DFT results

HSE06 predicts that a Cr substitutional on Si in β-N4Si3 (charge 0, spin 1, about Cs symmetry, nucleus: N with 2 Si at 1.71 to 1.72 Å and 1 Cr at 1.84 Å, 1.84 Å from the atom with the most spin, mean of 2 alike) has a principal ¹⁴N hyperfine value (smallest in size) of -2.37 MHz, a principal ¹⁴N hyperfine value (middle in size) of -4.54 MHz, a principal ¹⁴N hyperfine value (largest in size) of -6.34 MHz and a core-polarization part of the isotropic ¹⁴N hyperfine coupling of -0.14 MHz.

HSE06 gives a F substitutional on N neighboring a vacancy on the Ga sublattice in α-GaN (charge 0, spin 1/2, about C1 symmetry, nucleus: N with 4 Ga at 1.95 to 1.96 Å, 2.98 Å from the atom with the most spin) a principal ¹⁴N hyperfine value (smallest in size) of 2.53 MHz, a principal ¹⁴N hyperfine value (middle in size) of 2.54 MHz, a principal ¹⁴N hyperfine value (largest in size) of 8.98 MHz and a core-polarization part of the isotropic ¹⁴N hyperfine coupling of -2.03 MHz.

HSE06 gives H in an interstitial position neighboring a N self-interstitial in wurtzite AlN (charge -1, spin 1/2, about Cs symmetry, nucleus: N with 1 H at 1.01 Å and 3 Al at 1.78 to 1.95 Å, part of the defect, 2.0 Å from the atom with the most spin) (remark: this charge is never the stable one) a principal ¹⁴N hyperfine value (smallest in size) of 99.0 MHz, a principal ¹⁴N hyperfine value (middle in size) of 100 MHz, a principal ¹⁴N hyperfine value (largest in size) of 127 MHz and a core-polarization part of the isotropic ¹⁴N hyperfine coupling of -6.72 MHz.

HSE06 gives a vacancy on the N sublattice neighboring H in an interstitial position in sinoite (N2OSi2) (charge +1, spin 1/2, about C1 symmetry, nucleus: N with 3 Si at 1.70 to 1.73 Å, 3.17 Å from the atom with the most spin) (remark: this charge is never the stable one) a principal ¹⁴N hyperfine value (smallest in size) of 14.2 MHz, a principal ¹⁴N hyperfine value (middle in size) of 14.5 MHz, a principal ¹⁴N hyperfine value (largest in size) of 22.7 MHz and a core-polarization part of the isotropic ¹⁴N hyperfine coupling of -2.27 MHz.

HSE06 gives a N substitutional on O neighboring a Si substitutional on Hf in m-HfO2 (charge 0, spin 1/2, on the O site with 4 Hf at a mean 2.20 Å, about C1 symmetry, nucleus: N with 1 Si at 1.77 Å and 3 Hf at 2.38 to 2.78 Å, part of the defect and with the most spin) (remark: this charge is never the stable one) a principal ¹⁴N hyperfine value (smallest in size) of -9.49 MHz, a principal ¹⁴N hyperfine value (middle in size) of -10.6 MHz, a principal ¹⁴N hyperfine value (largest in size) of 96.7 MHz and a core-polarization part of the isotropic ¹⁴N hyperfine coupling of -36.2 MHz.

HSE06 predicts that a N substitutional on O neighboring a N substitutional on O in α-Al2O3 (charge +1, spin 1/2, about C1 symmetry, nucleus: N with 1 N at 1.42 Å and 3 Al at 1.86 to 2.01 Å, part of the defect, 1.42 Å from the atom with the most spin) has a principal ¹⁴N hyperfine value (smallest in size) of -9.62 MHz, a principal ¹⁴N hyperfine value (middle in size) of -10.2 MHz, a principal ¹⁴N hyperfine value (largest in size) of 32.8 MHz and a core-polarization part of the isotropic ¹⁴N hyperfine coupling of -13.1 MHz.